First-principles data

iron germanide Fe5Ge (space group P-3m1) by DFT (LDA) => cell volume per atom 11 A^3/atom
La-Ga compound LaGa2 (space group P6/mmm), +2% [1-100] uniaxial strain, lateral dimensions fixed by SG4 => lowest zone-centre optic mode frequency (negative when imaginary) 65.14 cm⁻¹
Ru-Sn-Pb compound Ru2Sn3Pb (space group Fmm2) by DFT-HSE06 => calculated band gap Eg 0.0 eV
Al2Ga2BP5 (space group R3m), R3m configuration, 29% heteroatomic pairs by DFT-HSE06 => calculated band gap Eg 1.7 eV